Crystal  System  Method  Remark  Result
reaction Mo(PhEt)2* → Mo(cyclo[C(CHCH3)CHCHCHCHCH])(PhEt)* + H* on Mo(110) precovered with 9.1 NH per nm²  1.75 nm² cell, PhEt: ethylbenzene  harmonic transition-state theory on r2SCAN+rVV10//rev-vdW-DF2  the same calculation in rev-vdW-DF2 missed its lab check on clean surfaces' barriers; the program warned about an electronic state; the layer rearranges into a higher form than its reference, and a lower one may exist; may be too fast, as any rise to the separated fragments isn't counted  log10 of the forward rate constant in s⁻¹ at 200 °C 11.3; log10 of the forward rate constant in s⁻¹ at 300 °C 11.5; log10 of the forward rate constant in s⁻¹ at 400 °C 11.6
reaction RuO(MeCp)* → RuO* + (MeCp)* on Ru(0001)  -  harmonic transition-state theory on rev-vdW-DF2  this method missed its lab check on barriers; DFT didn't follow the whole path  log10 of the forward rate constant in s⁻¹ at 200 °C 1.2; log10 of the forward rate constant in s⁻¹ at 300 °C 3.1; log10 of the forward rate constant in s⁻¹ at 400 °C 4.5; log10 of the site-normalized backward rate constant in s⁻¹ at unit coverages, 300 °C 1.2